## antipolar orthorhombic (Pbca) ZrO2 doped with 6.25 cat.% Al, charge-compensated by oxygen vacancies on 1.56% of the O sites, coherent with the (111) plane of the polar phase at -3% biaxial strain, in its own most stable orientation, one SQS supercell (Zr30Al2O63)
r2SCAN+rVV10 results
crystal volume per cation-sublattice site: 32.45 Å^3
in-plane film stress, averaged over the two in-plane directions (tensile > 0): -9.6 GPa

## Co-substituted polar orthorhombic Hf0.5Zr0.5O2 with Co on 3.12% of cation sites and 1.56% of the O sites vacant to compensate it, unstressed, disorder represented by a single Zr16Hf15CoO63 quasirandom cell
r2SCAN+rVV10 results
crystal volume per cation-sublattice site: 33.49 Å^3
mean displacement of the anions along the polar axis from the cubic fluorite positions: 0.274 Å
net cell spin moment with initial moments aligned parallel: 3 Bohr magnetons

## Sc-substituted polar orthorhombic ZrO2 with Sc on 6.25% of cation sites and 1.56% of the O sites vacant to compensate it, Zr30Sc2O63 SQS (one configuration), (001) film strained biaxially by -3%, collective polarization reversal, anions crossing the cation planes, Pbcm-mediated
r2SCAN+rVV10 results
cell volume per cation at the saddle point: 32.53 Å^3
calculated E_gap (at the transition state): 3.55 eV

## t-HfO2:Ca (P42/nmc) with 6.25% Ca on the cation sublattice and 3.12% charge-compensating V_O on the O sublattice, unstressed, disorder represented by a single Hf30Ca2O62 quasirandom cell
r2SCAN+rVV10 results
remark: the tetragonal cell is distorted, and is tetragonal only on average
crystal volume per cation-sublattice site: 33.22 Å^3

## B-substituted AlN in the layered hexagonal phase, kept flat, with B at 4.17% cation-site occupancy, +3% biaxial strain relative to the wurtzite phase's (0001) plane, one Al46B2N48 SQS cell
r2SCAN+rVV10 results
crystal volume per cation-sublattice site: 18.80 Å^3
ratio of the c to the a lattice parameter: 1.357
in-plane film stress, averaged over the two in-plane directions (tensile > 0): -11.4 GPa

## t-Hf0.5Zr0.5O2:Zn (P42/nmc) with 3.12% Zn on the cation sublattice and 1.56% charge-compensating V_O on the O sublattice, unstressed, disorder represented by a single Zr16Hf15ZnO63 quasirandom cell
r2SCAN+rVV10 results
crystal volume per cation-sublattice site: 33.29 Å^3

## Si-alloyed polar Pca2₁ HfO2 with Si on 6.25% of cation sites, coherent with the (111) plane of the polar phase at -2% biaxial strain, in its own most stable orientation, one SQS supercell (Hf30Si2O64)
r2SCAN+rVV10 results
crystal volume per cation-sublattice site: 32.32 Å^3
in-plane film stress, averaged over the two in-plane directions (tensile > 0): -7.7 GPa

## AlN in the NaCl (B1) structure containing 4.17% lithium and 8.33% titanium on the metal sites, unstressed, disorder represented by a single Al42Ti4Li2N48 quasirandom cell
r2SCAN+rVV10 results
crystal volume per cation-sublattice site: 16.75 Å^3

## tetragonal (P42/nmc) ZrO2, clamped to the polar phase's (001) plane at -1% biaxial strain, in its own lowest orientation
r2SCAN+rVV10 results
crystal volume per cation-sublattice site: 33.33 Å^3
in-plane film stress, averaged over the two in-plane directions (tensile > 0): -3.1 GPa

## polar orthorhombic (Pca21) Hf0.5Zr0.5O2 with La on 6.25% of the cation sites and compensating vacancies on 1.56% of the O sites, clamped to the polar phase's (001) plane at 0% biaxial strain, in its own lowest orientation, one quasi-random Hf15Zr15La2O63 cell
r2SCAN+rVV10 results
crystal volume per cation-sublattice site: 34.17 Å^3
in-plane film stress, averaged over the two in-plane directions (tensile > 0): 0.0 GPa

## In-doped wurtzite AlN with In on 16.7% of cation sites, (0001) film, biaxial strain ε = +2%, one quasi-random cation arrangement in an Al40In8N48 cell
r2SCAN+rVV10 results
crystal volume per cation-sublattice site: 22.84 Å^3
ratio of the c to the a lattice parameter: 1.557
average internal parameter u: 0.3864
in-plane film stress, averaged over the two in-plane directions (tensile > 0): 8.0 GPa

## antipolar orthorhombic (Pbca) Hf0.5Zr0.5O2 doped with 3.12 cat.% Ca, charge-compensated by oxygen vacancies on 1.56% of the O sites, unstressed, disorder represented by a single Zr16Hf15CaO63 quasirandom cell
r2SCAN+rVV10 results
crystal volume per cation-sublattice site: 33.48 Å^3

## antipolar orthorhombic (Pbca) HfO2, clamped to the polar phase's (011) plane at -1% biaxial strain, in its own lowest orientation
r2SCAN+rVV10 results
crystal volume per cation-sublattice site: 32.59 Å^3
in-plane film stress, averaged over the two in-plane directions (tensile > 0): -3.5 GPa

## w-Zn0.67Mg0.33O with 8.33% Y and 4.17% compensating vacancies on the cation sublattice, zero stress, single Zn26Mg16Y4O48 SQS, homogeneous polarization switching via the nonpolar h-BN-like phase
r2SCAN+rVV10 results
remark: includes an atom's hop to another site
cell volume per cation at the saddle point: 23.13 Å^3
axial ratio c/a of the saddle-point configuration: 1.310
calculated E_gap (at the transition state): 1.96 eV

## Lu-doped wurtzite GaN with Lu on 16.7% of cation sites, (0001) film, biaxial strain ε = -3%, one quasi-random cation arrangement in a Ga40Lu8N48 cell
r2SCAN+rVV10 results
crystal volume per cation-sublattice site: 23.24 Å^3
ratio of the c to the a lattice parameter: 1.689
average internal parameter u: 0.3709
in-plane film stress, averaged over the two in-plane directions (tensile > 0): -11.5 GPa

## Gd-substituted polar orthorhombic HfO2 with Gd on 6.25% of cation sites and 1.56% of the O sites vacant to compensate it, (001) film, biaxial strain ε = 0%, one quasi-random cation arrangement in a Hf30Gd2O63 cell
r2SCAN+rVV10 results
crystal volume per cation-sublattice site: 33.56 Å^3
mean displacement of the anions along the polar axis from the cubic fluorite positions: 0.274 Å
in-plane film stress, averaged over the two in-plane directions (tensile > 0): 0.0 GPa

## Ce-alloyed polar Pca2₁ Hf0.5Zr0.5O2 with Ce on 18.8% of cation sites, unstressed, disorder represented by a single Hf13Zr13Ce6O64 quasirandom cell
r2SCAN+rVV10 results
crystal volume per cation-sublattice site: 35.00 Å^3
mean displacement of the anions along the polar axis from the cubic fluorite positions: 0.249 Å

## Sc-doped wurtzite AlN with Sc on 12.5% of cation sites, unstressed, disorder represented by a single Al42Sc6N48 quasirandom cell
r2SCAN+rVV10 results
crystal volume per cation-sublattice site: 21.60 Å^3
ratio of the c to the a lattice parameter: 1.581
average internal parameter u: 0.3853

## Zn-Ta co-doped wurtzite AlN with 25% Zn and 12.5% Ta on the cation sites, zero stress, single Al30Zn12Ta6N48 SQS, homogeneous polarization switching via the nonpolar h-BN-like phase
r2SCAN+rVV10 results
cell volume per cation at the saddle point: 21.17 Å^3
axial ratio c/a of the saddle-point configuration: 1.294
calculated E_gap (at the transition state): 1.03 eV

## w-AlN with 6.25% Si and 2.08% compensating vacancies on the cation sublattice, (0001) film, biaxial strain ε = -1%, one quasi-random cation arrangement in an Al44Si3N48 cell
r2SCAN+rVV10 results
crystal volume per cation-sublattice site: 20.29 Å^3
ratio of the c to the a lattice parameter: 1.629
average internal parameter u: 0.3789
in-plane film stress, averaged over the two in-plane directions (tensile > 0): -5.0 GPa

## tetragonal (P42/nmc) HfO2 with V on 3.12% of the cation sites and N on 1.56% of the anion sites, stress-free, one quasi-random Hf31VO63N cell
r2SCAN+rVV10 results
remark: the tetragonal cell is distorted, and is tetragonal only on average
crystal volume per cation-sublattice site: 33.23 Å^3

## tetragonal P42/nmc phase of HfO2 with 3.12% of the O sublattice left vacant without charge compensation, in-plane lattice fixed to that of the (111)-oriented polar phase under 0% biaxial strain, own lowest-energy orientation, Hf32O62 supercell
r2SCAN+rVV10 results
crystal volume per cation-sublattice site: 32.97 Å^3
in-plane film stress, averaged over the two in-plane directions (tensile > 0): 0.7 GPa

## Nd-substituted AlN in the layered hexagonal phase, kept flat, with Nd at 33.3% cation-site occupancy, unstressed, disorder represented by a single Al32Nd16N48 quasirandom cell
r2SCAN+rVV10 results
crystal volume per cation-sublattice site: 26.60 Å^3
ratio of the c to the a lattice parameter: 1.368

## Mg-doped ZnO in the planar-constrained layered hexagonal phase (25% cation substitution, dopants sequentially filling neighboring (0001) planes), unstrained Zn36Mg12O48 supercell
r2SCAN+rVV10 results
crystal volume per cation-sublattice site: 22.24 Å^3
ratio of the c to the a lattice parameter: 1.264

## polar orthorhombic Pca2_1 phase of ZrO2 with 12.5% of its cations replaced by La plane by plane in adjacent planes normal to its a axis and 3.12% of its O sites vacant for charge compensation, shift-across path via Pbcm (O crosses the cation planes), homogeneous reversal, Zr28La4O62 cell, zero stress
r2SCAN+rVV10 results
remark: a more distorted form of the stress-free polar phase is lower; includes an atom's hop to another site
cell volume per cation at the saddle point: 34.76 Å^3
calculated E_gap (at the transition state): 3.55 eV

## tetragonal Hf0.5Zr0.5O2 in P42/nmc with Al at 6.25% and Ga at 6.25% of the cation sites and O vacancies at 3.12% of the O sites for charge neutrality, unstressed, disorder represented by a single Hf14Zr14Al2Ga2O62 quasirandom cell
r2SCAN+rVV10 results
remark: the tetragonal cell is distorted, and is tetragonal only on average
crystal volume per cation-sublattice site: 33.27 Å^3

## Y-substituted polar orthorhombic ZrO2 with Y on 6.25% of cation sites and 1.56% of the O sites vacant to compensate it, Zr30Y2O63 SQS (one configuration), (111) film strained biaxially by +2%, collective polarization reversal, anions crossing the cation planes, Pbcm-mediated
r2SCAN+rVV10 results
cell volume per cation at the saddle point: 34.48 Å^3
calculated E_gap (at the transition state): 3.76 eV

## ZrO2 + 6.25 at.% Ti (cation basis), orthorhombic Pbca, antipolar, coherent with the (001) plane of the polar phase at +3% biaxial strain, in its own most stable orientation, one SQS supercell (Zr30Ti2O64)
r2SCAN+rVV10 results
crystal volume per cation-sublattice site: 34.38 Å^3
in-plane film stress, averaged over the two in-plane directions (tensile > 0): 11.0 GPa

## monoclinic P21/c HfO2 with uncompensated V_O on 1.56% of the O sites, in-plane lattice fixed to that of the (111)-oriented polar phase under +2% biaxial strain, own lowest-energy orientation, Hf32O63 supercell
r2SCAN+rVV10 results
crystal volume per cation-sublattice site: 33.06 Å^3
in-plane film stress, averaged over the two in-plane directions (tensile > 0): -2.5 GPa

## wurtzite AlN with Sc on 33.3% of the cation sites, (0001) film at -1% biaxial strain, one quasi-random Al32Sc16N48 cell
r2SCAN+rVV10 results
crystal volume per cation-sublattice site: 22.83 Å^3
ratio of the c to the a lattice parameter: 1.566
average internal parameter u: 0.3894
in-plane film stress, averaged over the two in-plane directions (tensile > 0): -3.1 GPa

## Sc-substituted GaN in the layered hexagonal phase, kept flat, with Sc at 41.7% cation-site occupancy, -2% biaxial strain relative to the wurtzite phase's (0001) plane, one Ga28Sc20N48 SQS cell
r2SCAN+rVV10 results
crystal volume per cation-sublattice site: 22.86 Å^3
ratio of the c to the a lattice parameter: 1.515
in-plane film stress, averaged over the two in-plane directions (tensile > 0): -31.2 GPa

## monoclinic (P21/c) Hf0.5Zr0.5O2 with Lu on 6.25% of the cation sites and compensating vacancies on 1.56% of the O sites, clamped to the polar phase's (111) plane at +2% biaxial strain, in its own lowest orientation, one quasi-random Hf15Zr15Lu2O63 cell
r2SCAN+rVV10 results
crystal volume per cation-sublattice site: 33.81 Å^3
in-plane film stress, averaged over the two in-plane directions (tensile > 0): -2.3 GPa